When rhombohedral FeCrMo (R$\bar{3}$m) is calculated with r2SCAN meta-GGA, the plasma energy is 2.31 eV, the RMS Fermi velocity is 1.49 ×10⁵ m/s, the electrical resistivity times electron MFP is 15.3 ×10⁻¹⁶ Ω m², the smallest principal plasma frequency is 2.18 eV, the max. plasma freq. is 2.37 eV and the ρ$_{0λ}$ along the best axis is 14.7 ×10⁻¹⁶ Ω m².

When monoclinic Sn$_5$Al$_2$Ca$_4$ (P2/m) is calculated with r2SCAN meta-GGA, the plasma energy is 3.23 eV, the RMS Fermi velocity is 6.49 ×10⁵ m/s, the electrical resistivity times electron MFP is 32.1 ×10⁻¹⁶ Ω m², the smallest principal plasma frequency is 2.86 eV, the max. plasma freq. is 3.52 eV and the ρ$_{0λ}$ along the best axis is 28.3 ×10⁻¹⁶ Ω m².

When tetragonal AlSr$_2$Ba (P4mm) is calculated with r2SCAN meta-GGA, the plasma energy is 2.09 eV, the RMS Fermi velocity is 4.11 ×10⁵ m/s, the electrical resistivity times electron MFP is 52.9 ×10⁻¹⁶ Ω m², the smallest principal plasma frequency is 0.34 eV, the max. plasma freq. is 2.55 eV and the ρ$_{0λ}$ along the best axis is 35.8 ×10⁻¹⁶ Ω m².

We ran r2SCAN meta-GGA on tetragonal Ca$_5$Si$_3$ (I4/mcm) and found that its plasma energy is 0.83 eV, its RMS Fermi velocity is 1.78 ×10⁵ m/s, its electrical resistivity times electron MFP is 159 ×10⁻¹⁶ Ω m², its smallest principal plasma frequency is 0.75 eV, its max. plasma freq. is 0.87 eV and its ρ$_{0λ}$ along the best axis is 158 ×10⁻¹⁶ Ω m².

When tetragonal GaRh$_4$Mg$_2$Ge (P4/mmm) is calculated with r2SCAN meta-GGA, the plasma energy is 4.60 eV, the RMS Fermi velocity is 7.52 ×10⁵ m/s, the electrical resistivity times electron MFP is 20.1 ×10⁻¹⁶ Ω m², the smallest principal plasma frequency is 4.48 eV, the max. plasma freq. is 4.66 eV and the ρ$_{0λ}$ along the best axis is 19.7 ×10⁻¹⁶ Ω m².

When orthorhombic InPt$_6$Sc$_5$ (Immm) is calculated with r2SCAN meta-GGA, the plasma energy is 4.95 eV, the RMS Fermi velocity is 6.00 ×10⁵ m/s, the electrical resistivity times electron MFP is 12.8 ×10⁻¹⁶ Ω m², the smallest principal plasma frequency is 4.15 eV, the max. plasma freq. is 6.03 eV and the ρ$_{0λ}$ along the best axis is 9.12 ×10⁻¹⁶ Ω m².

When orthorhombic RhLa$_3$Ge$_2$ (Pnma) is calculated with r2SCAN meta-GGA, the plasma energy is 0.92 eV, the RMS Fermi velocity is 2.45 ×10⁵ m/s, the electrical resistivity times electron MFP is 150 ×10⁻¹⁶ Ω m², the smallest principal plasma frequency is 0.67 eV, the max. plasma freq. is 1.16 eV and the ρ$_{0λ}$ along the best axis is 104 ×10⁻¹⁶ Ω m².

We ran r2SCAN meta-GGA on Mg2Co5Ge4 (Fmmm) and found that its plasma energy is 3.18 eV, its RMS Fermi velocity is 3.64 ×10⁵ m/s, its electrical resistivity times electron MFP is 19.6 ×10⁻¹⁶ Ω m², its smallest principal plasma frequency is 2.30 eV, its max. plasma freq. is 4.35 eV and its ρ$_{0λ}$ along the best axis is 11.8 ×10⁻¹⁶ Ω m².

We ran r2SCAN meta-GGA on orthorhombic In$_4$AuSr (Pmma) and found that its plasma energy is 4.69 eV, its RMS Fermi velocity is 7.26 ×10⁵ m/s, its electrical resistivity times electron MFP is 17.0 ×10⁻¹⁶ Ω m², its smallest principal plasma frequency is 4.37 eV, its max. plasma freq. is 4.92 eV and its ρ$_{0λ}$ along the best axis is 15.9 ×10⁻¹⁶ Ω m².

When orthorhombic Pt$_2$Y$_3$Si$_2$ (Cmcm) is calculated with r2SCAN meta-GGA, the plasma energy is 3.08 eV, the RMS Fermi velocity is 3.62 ×10⁵ m/s, the electrical resistivity times electron MFP is 19.8 ×10⁻¹⁶ Ω m², the smallest principal plasma frequency is 1.75 eV, the max. plasma freq. is 4.44 eV and the ρ$_{0λ}$ along the best axis is 10.0 ×10⁻¹⁶ Ω m².

When Sr4IrIn (C2/c) is calculated with r2SCAN meta-GGA, the plasma energy is 2.06 eV, the RMS Fermi velocity is 3.76 ×10⁵ m/s, the electrical resistivity times electron MFP is 47.1 ×10⁻¹⁶ Ω m², the smallest principal plasma frequency is 1.70 eV, the max. plasma freq. is 2.55 eV and the ρ$_{0λ}$ along the best axis is 33.1 ×10⁻¹⁶ Ω m².

We ran r2SCAN meta-GGA on Y6Pd2C (P21/c) and found that its plasma energy is 1.63 eV, its RMS Fermi velocity is 1.60 ×10⁵ m/s, its electrical resistivity times electron MFP is 32.5 ×10⁻¹⁶ Ω m², its smallest principal plasma frequency is 1.43 eV, its max. plasma freq. is 1.83 eV and its ρ$_{0λ}$ along the best axis is 25.2 ×10⁻¹⁶ Ω m².